| Compound | Space group | Case | lab value | Theory | Remark | γ_surf [J m⁻²] |
|---|---|---|---|---|---|---|
| Ba1 C1 Cl1 N1 S1 | P2_1/m | (010)-oriented surface, 9.2 Å thin film | - | DFT (PBEsol) | - | 0.3 |
| Bi3 S2 Sb1 Te4 | Cm | (010)-oriented surface, 4.2 Å thin film | - | DFT-LDA | - | 0.4 |
| Cu2 Hf1 Sc1 | P4/mmm | (110)-oriented surface, 11.3 Å thin film | - | PET-OMat-S (machine-learned potential) | - | 1.4 |
| As1 Nb1 Si1 | P4/nmm | (100)-oriented surface, 7.0 Å thin film | - | r2SCAN meta-GGA | - | 2.0 |
| tungsten mononitride (WN) | P6_3mc | (10-10)-oriented surface, 7.5 Å thin film | - | DFT (PBE) | doubtful: it includes the strain energy of another functional's geometry | 1.3 |
| orthorhombic tridymite (silica) | C222_1 | (110)-oriented surface, 13.1 Å thin film | SiO2 (amorphous): mean surface energy = 0.26 J/m² (siloxane (Si-O-Si) surface) | DFT (PBEsol) | - | 1.9 |
| Pd2SiGe | Pmc21 | (010) surface, 12.3 Å film | - | SevenNet-0 (machine-learned potential) | - | 1.2 |
| Br1 Cs1 I5 Rb1 Si1 | Imm2 | (010)-oriented surface, 4.0 Å thin film | - | MS2 | doubtful: it includes the strain energy of another functional's geometry | 0.1 |